Q: What does PBEsol give for In$_{3}$VZr$_{2}$ in R$\bar{3}$m (using the Zr$_{2}$VAl$_{3}$ cell parameters)?
A: The calculated energy band gap is 0.00 eV.

Task: estimate the OFR2 result for Zr2S in P63/mmc (-1.5% uniaxial strain along [0001]).
Answer: calculated energy band gap 0.00 eV

Q: What does r²SCAN+SOC give for Zn$_{2}$AgY$_{3}$ in P$\bar{3}$m1?
A: The calculated energy band gap is 0.00 eV.

Task: estimate the r²SCANh result for MgSiO3 in R3c.
Answer: calculated energy band gap 7.40 eV
In experiments on MgSiO3 (enstatite, Pbca), the band gap is 8.8 eV (300 K, normal-incidence specular reflectance).

Q: What does HISS give for NiRuSr in Imma?
A: The calculated energy band gap is 0.00 eV.

Q: What does r²SCAN give for IrNiPb4 in P4/mmm?
A: The calculated energy band gap is 0.00 eV.

Task: estimate the HSE06 result for ZnCuIr$_{2}$ in P4mm (+1.5% [100] uniaxial strain, lateral dimensions fixed).
Answer: calculated energy band gap 0.00 eV

Task: estimate the DD-RSH-CAM result for AlGaSTe$_{2}$ in Cc.
Answer: calculated energy band gap 3.01 eV